Computed values

Q: What does ωB97M-V/SMD//B3LYP-D4 with no outer waters give for aqueous-phase [AgBr(H2O)2] (distorted T-shaped, singlet)?
A: The intrinsic atomic orbital partial charge on silver is 0.66 e, the IAO charge on the Br ligand is -0.76 e, the ⟨q_IAO⟩ of the H₂O ligands is 0.05 e and the most positive H atomic charge (IAO) is 0.431 e.

Q: What does ωB97M-V/SMD//B3LYP-D4 with no outer waters give for [Ag(C3H4N2)2]+ in aqueous media (linear, singlet, ligand bound by 2 ring N, protonated at ring N ×2; ligand, in any protonation state: imidazole)?
A: The intrinsic atomic orbital partial charge on silver is 0.65 e, the mean intrinsic atomic orbital charge per imidazole ligand is 0.17 e and the most positive H atomic charge (IAO) is 0.376 e.